First-principles data

1. orthorhombic Hf3Ni2Si3 (space group Cmcm, orthorhombic): PBE+SOC N(E) within ~0.4 eV of EF 0.479 states/eV per atom
2. rhombohedral ordered Hf0.2Zr0.8Se2 (space group R-3m, rhombohedral): MACE-MPA-0 (machine-learned potential) formation enthalpy -1.11 eV per atom
3. monoclinic NiPTe3 (space group C2/m, monoclinic): rev-vdW-DF2 density 6.332 g/cm^3, average nearest-neighbor distance ⟨dNN⟩ 2.516 Å, unit-cell edge length a 7.011 Å, unit cell dimension b 11.42 Å, unit cell dimension c 6.565 Å, lattice parameter β (conventional cell) 109.5 °
4. monoclinic TiSi2O6 (space group C2, monoclinic), (100) biaxial strain, ε = -1%: MACE-MPA-0 (machine-learned potential) E_strain 0.727 meV/atom, average in-plane stress (tensile positive) -0.780 GPa